Computed values

| formula | symmetry | system | theory | remark | formation enthalpy [eV] |
|---|---|---|---|---|---|
| TaPt2 | Cmcm, #63 | neutral vacant Pt site, μ_Pt at the Pt-rich limit | DFT (r2SCAN) | - | 2.00 |
| CeHf3O8 | P1 | neutral Hf vacancy, site 1a at 0.48 0.51 0.95, Hf-rich | DFT (r2SCAN) | - | 15.25 |
| Mg2Ir5GeB2 | P4/mbm, #127 | neutral vacant Ge site, μ_Ge at the Ge-rich limit | DFT (r2SCAN) | - | 1.43 |
| YPd2Ga | Pnma, #62 | neutral vacant Ga site, μ_Ga at the Ga-rich limit | DFT (r2SCAN) | - | 2.04 |
| Ag2GaAlO4 | P-3m1, #164 | neutral vacant O site, 2d site at (1/3, 2/3, 0.08), O-rich limit | DFT (r2SCAN) | - | 4.17 |
| SnO | Cmce, #64 | neutral vacant O site, μ_O at the O-rich limit | r²SCAN+rVV10 | Another defect let the crystal relax to a form that is 35 meV per atom lower, so the crystal is unstable at 0 K, and these numbers are for the undistorted form | 3.88 |
| V3Fe | Pm-3n, #223 | neutral vacant Fe site, μ_Fe at the Fe-rich limit | DFT (r2SCAN) | - | 3.42 |
| Sc2Au2Sn | P4/mbm | neutral Sn vacancy, Sn-rich | DFT (r2SCAN) | Another defect let the crystal relax to a form that is 11 meV per atom lower, so the crystal is unstable at 0 K, and these numbers are for the undistorted form | 2.12 |
| Tb2Au2In | P4/mbm, #127 | neutral vacant Au site, μ_Au at the Au-rich limit | DFT (r2SCAN) | - | 1.85 |
| Nb2Se | C2/m, #12 | neutral vacant Nb site, Wyckoff position 4i (0.22, 0, 0.12), Nb-rich limit | DFT (r2SCAN) | - | 0.80 |
| V2AlC MAX phase | P63/mmc | neutral V vacancy, V-rich | DFT (r2SCAN) | - | 3.67 |
| Sb2AsSe2 | C2/m, #12 | neutral vacant Sb site, Wyckoff position 4i (0.29, 0, 0.84), Sb-rich limit | r²SCAN+rVV10 | ends as Se on Sb's site beside a vacancy of Se | 1.27 |
| cadmoselite (CdSe) | - | neutral vacant Se site, μ_Se at the Se-rich limit | r²SCAN+rVV10 | - | 2.98 |
| Fe3SnGe2 | P6/mmm | neutral Ge vacancy, Ge-rich | DFT (r2SCAN) | ends as Fe on Ge's site beside a vacancy of Fe | 1.75 |
| CuNbTe2 | P21/m, #11 | neutral vacant Te site, 2e (0.99, 0.25, 0.71), Te-rich environment | DFT (r2SCAN) | ends as Cu on Te's site beside a vacancy of Cu | 2.87 |
| Y2Fe17C3 | R-3m | neutral C vacancy, C-rich | DFT (r2SCAN) | - | 0.46 |